Task: estimate the DFT-LDA result for cubic Sc3ZnO [Pm-3m, no. 221].
Answer: atomic volume 15.5 Å3/atom

Q: What does MACE-MPA-0 (machine-learned potential) give for orthorhombic BaSr3Bi2O [Immm, no. 71]?
A: The atomic volume is 34.0 Å3/atom.

Q: What does r2SCAN meta-GGA give for α-cristobalite germanium dioxide (+1% biaxial strain in the (110) plane)?
A: The strain along the (110) plane normal is -0.556 %.

Q: What does MACE-MPA-0 (machine-learned potential) give for La3Y3Zn3AlSn2 [Imm2]?
A: The atomic volume is 26.4 Å3/atom.

Q: What does SevenNet-l3i5 (machine-learned potential) give for tetragonal K2GeF2Cl4 [I4/mmm, no. 139]?
A: The minimum optical phonon frequency ω_min at the Γ point (imaginary modes negative) is -40.67 1/cm.

Q: What does r2SCAN meta-GGA give for tetragonal Sr4Ti3O10 [I4/mmm, no. 139] (+0.5% biaxial strain in the (001) plane)?
A: The a-axis lattice constant is 3.924 angstrom, the c is 28.05 angstrom, the theoretical density is 5.028 g/cm3, the mean nearest-neighbour distance is 2.108 angstrom, the distance from titanium to the closest atom in its first coordination shell is 1.939 angstrom and the maximum first-shell bond length around titanium is 1.984 angstrom.
In experiments on unstrained Sr4Ti3O10 (Ruddlesden-Popper n=3, I4/mmm), a = 3.9 Å.

Q: What does HSE06 hybrid DFT give for KLa2NbO6 [C2/m]?
A: The minimum optical phonon frequency ω_min at the Γ point (imaginary modes negative) is 91.60 1/cm.

Task: estimate the HSE06 hybrid DFT result for trigonal LaLuCN2O2 [P3m1, no. 156].
Answer: atomic volume 14.9 Å3/atom